GGA-PBEsol run on Ba2Ca3Mg2 (space group Cmmm) finished: Wulff-averaged surface energy = 0.40 J/m2, dominant facet family's share of the equilibrium crystal shape (ECS) area = 42 %, flatness of the Wulff polyhedron = 1.712, crystal elongation from the Wulff construction = 1, sphericity (Wulff construction) = 0.86, formation energy at a particle size of 5 nm = 0.129 eV atom⁻¹
r2SCAN+rVV10 run on ScTi2Sn (space group Cmcm) finished: Wulff-averaged surface energy = 1.60 J/m2, dominant facet family's share of the equilibrium crystal shape (ECS) area = 34 %, flatness of the Wulff polyhedron = 1.1, crystal elongation from the Wulff construction = 1.01, sphericity (Wulff construction) = 0.94, formation energy at a particle size of 5 nm = -0.135 eV atom⁻¹
r2SCAN+rVV10 run on Sc5O2 (space group C2/m, no. 12) finished: Wulff-averaged surface energy = 1.43 J/m2, dominant facet family's share of the equilibrium crystal shape (ECS) area = 32 %, flatness of the Wulff polyhedron = 1.053, crystal elongation from the Wulff construction = 1, sphericity (Wulff construction) = 0.93, formation energy at a particle size of 5 nm = -1.622 eV atom⁻¹
r2SCAN meta-GGA run on ThNi3Si2 (space group Imma, no. 74) finished: Wulff-averaged surface energy = 1.47 J/m2, dominant facet family's share of the equilibrium crystal shape (ECS) area = 32.2 %, flatness of the Wulff polyhedron = 1.02, crystal elongation from the Wulff construction = 1.04, sphericity (Wulff construction) = 0.94, formation energy at a particle size of 5 nm = -0.471 eV atom⁻¹
r2SCAN meta-GGA run on Y5Ir19P12 (space group P-62m, no. 189) finished: Wulff-averaged surface energy = 1.461 J/m2, dominant facet family's share of the equilibrium crystal shape (ECS) area = 36 %, flatness of the Wulff polyhedron = 1.16, crystal elongation from the Wulff construction = 1, sphericity (Wulff construction) = 0.96, formation energy at a particle size of 5 nm = -0.714 eV atom⁻¹
r2SCAN+rVV10 run on Zr3PbC (space group Cmcm) finished: Wulff-averaged surface energy = 1.87 J/m2, dominant facet family's share of the equilibrium crystal shape (ECS) area = 29 %, flatness of the Wulff polyhedron = 1.21, crystal elongation from the Wulff construction = 1.03, sphericity (Wulff construction) = 0.93, formation energy at a particle size of 5 nm = -0.409 eV atom⁻¹
r2SCAN meta-GGA run on HfTi2N2 (space group R-3m, no. 166) finished: Wulff-averaged surface energy = 1.81 J/m2, dominant facet family's share of the equilibrium crystal shape (ECS) area = 94 %, flatness of the Wulff polyhedron = 1, crystal elongation from the Wulff construction = 1.12, sphericity (Wulff construction) = 0.82, formation energy at a particle size of 5 nm = -1.413 eV atom⁻¹
r2SCAN meta-GGA run on Fe4Ni15Sn (space group P4/m) finished: Wulff-averaged surface energy = 2.18 J/m2, dominant facet family's share of the equilibrium crystal shape (ECS) area = 60 %, flatness of the Wulff polyhedron = 1, crystal elongation from the Wulff construction = 1.032, sphericity (Wulff construction) = 0.94, formation energy at a particle size of 5 nm = 0.079 eV atom⁻¹
r2SCAN meta-GGA run on YCu5Si3 (space group Pnma, no. 62) finished: Wulff-averaged surface energy = 1.362 J/m2, flatness of the Wulff polyhedron = 1.05, crystal elongation from the Wulff construction = 1.04, sphericity (Wulff construction) = 0.95, formation energy at a particle size of 5 nm = -0.178 eV atom⁻¹
DFT-LDA run on Ti3GaO (space group Cmcm, no. 63) finished: Wulff-averaged surface energy = 2.201 J/m2, dominant facet family's share of the equilibrium crystal shape (ECS) area = 37 %, flatness of the Wulff polyhedron = 1, crystal elongation from the Wulff construction = 1.1, sphericity (Wulff construction) = 0.94, formation energy at a particle size of 5 nm = -1.334 eV atom⁻¹
r2SCAN meta-GGA run on Sc5In2Pb2 (space group Cmce, no. 64) finished: Wulff-averaged surface energy = 1.08 J/m2, dominant facet family's share of the equilibrium crystal shape (ECS) area = 25 %, flatness of the Wulff polyhedron = 1.06, crystal elongation from the Wulff construction = 1.03, sphericity (Wulff construction) = 0.96, formation energy at a particle size of 5 nm = -0.318 eV atom⁻¹
r2SCAN+rVV10 run on La4Bi2Te (space group I4/mmm) finished: Wulff-averaged surface energy = 0.70 J/m2, flatness of the Wulff polyhedron = 1.2, crystal elongation from the Wulff construction = 1, formation energy at a particle size of 5 nm = -1.082 eV atom⁻¹
r2SCAN meta-GGA run on TaAlGe (space group P3_212, no. 153) finished: Wulff-averaged surface energy = 1.84 J/m2, dominant facet family's share of the equilibrium crystal shape (ECS) area = 39.4 %, flatness of the Wulff polyhedron = 1, crystal elongation from the Wulff construction = 1.18, sphericity (Wulff construction) = 0.96, formation energy at a particle size of 5 nm = -0.034 eV atom⁻¹
r2SCAN+rVV10 run on nordenskiöldine (CaSn(BO3)2) finished: Wulff-averaged surface energy = 1.13 J/m2, dominant facet family's share of the equilibrium crystal shape (ECS) area = 47 %, flatness of the Wulff polyhedron = 1.068, crystal elongation from the Wulff construction = 1, sphericity (Wulff construction) = 0.91, formation energy at a particle size of 5 nm = -2.583 eV atom⁻¹
r2SCAN meta-GGA run on TiCu3Al (space group P2_1/m, no. 11) finished: Wulff-averaged surface energy = 1.728 J/m2, dominant facet family's share of the equilibrium crystal shape (ECS) area = 14 %, flatness of the Wulff polyhedron = 1.1, crystal elongation from the Wulff construction = 1.05, sphericity (Wulff construction) = 0.95, formation energy at a particle size of 5 nm = 0.001 eV atom⁻¹
r2SCAN+rVV10 run on HfZr2N (space group C222_1, no. 20) finished: Wulff-averaged surface energy = 2.30 J/m2, flatness of the Wulff polyhedron = 1.035, crystal elongation from the Wulff construction = 1.07, sphericity (Wulff construction) = 0.96, formation energy at a particle size of 5 nm = -0.758 eV atom⁻¹